Compound  Symmetry  Case  Functional  Remark  Log10 of the vacancies per host atom needed to trap half of the He (100 °C)  Log10 of the vacancies per host atom needed to trap half of the He (400 °C)  Log10 of the vacancies per host atom needed to trap half of the He (800 °C)
hexagonal tungsten monocarbide  P-6m2, No. 187  bound He–vacancy pair, with the vacancy on the W site,  RPBE on rescaled r2SCAN geometries  not checked against measurements  -55.4  -30.8  -19.4
ZrSi2  Cmcm  He trapped at a vacancy of Zr  r2SCAN+rVV10 on rescaled r2SCAN geometries  not checked against measurements  -32.9  -18.7  -12.1